gaseous H2CS, name: thioformaldehyde by ωB97M-V//ωB97X-D3(BJ) -> proportion of C 2p character in the extra electron's orbital in the optimised anion structure 53 %, proportion of S 3p character in the extra electron's orbital in the optimised anion structure 43 %, proportion of the additional electron's orbital in the relaxed negative ion not described by the free atoms' occupied shells 4 %, RMS radius of the excess-electron orbital in the relaxed anion 1.8 Å
gaseous CHBrI, name: bromoiodomethyl radical by ωB97M-V//ωB97X-D3(BJ) -> proportion of C 2p character in the extra electron's orbital in the optimised anion structure 48 %, proportion of I 5p character in the extra electron's orbital in the optimised anion structure 18 %, proportion of C 2s character in the extra electron's orbital in the optimised anion structure 17 %, proportion of Br 4p character in the extra electron's orbital in the optimised anion structure 14 %, RMS radius of the excess-electron orbital in the relaxed anion 1.9 Å
gaseous Ir(C5Me5)(CO)2, name: dicarbonyl(pentamethylcyclopentadienyl)iridium by ωB97M-V//ωB97X-D3(BJ) (remark: the ion is at best metastable) -> proportion of C 2p character in the extra electron's orbital in the optimised anion structure 44 %, proportion of Ir 5d character in the extra electron's orbital in the optimised anion structure 23 %, proportion of O 2p character in the extra electron's orbital in the optimised anion structure 12 %, proportion of C 2s character in the extra electron's orbital in the optimised anion structure 10 %, proportion of the additional electron's orbital in the relaxed negative ion not described by the free atoms' occupied shells 8 %, RMS radius of the excess-electron orbital in the relaxed anion 2.3 Å
gaseous Cr(CO)6, name: hexacarbonylchromium by ωB97M-V//ωB97X-D3(BJ) -> proportion of C 2p character in the extra electron's orbital in the optimised anion structure 48 %, proportion of O 2p character in the extra electron's orbital in the optimised anion structure 25 %, proportion of Cr 3d character in the extra electron's orbital in the optimised anion structure 15 %, proportion of C 2s character in the extra electron's orbital in the optimised anion structure 6 %, proportion of the additional electron's orbital in the relaxed negative ion not described by the free atoms' occupied shells 6 %, RMS radius of the excess-electron orbital in the relaxed anion 2.1 Å